Q: What does rev-vdW-DF2 give for the reaction Al(CH3CH(CH2)CH3)Cl2* → AlCl2* + CH3CH(CH2)CH3* on Al/Ir-terminated IrAl(110) (remark: an earlier saddle may be higher)?
A: The stretched Al-C bond length in the TS geometry (bond breaking) is 2.95 Å, the ν_imag of the transition state (magnitude, slab frozen) is 22 1/cm, the transition-state net Bader charge of the adsorbate is 0.36 e and the zero-point energy correction to the forward activation energy is -0.04 eV.

Task: estimate the rev-vdW-DF2 result for the Al(C2H5)2Cl* → Al(C2H5)Cl* + C2H5* step on the Al-terminated (110) facet of γ-TiAl.
Answer: stretched Al-C bond length in the TS geometry (bond breaking) 2.55 Å, ν_imag of the transition state (magnitude, slab frozen) 41 1/cm, transition-state net Bader charge of the adsorbate -1.25 e and zero-point energy correction to the forward activation energy -0.01 eV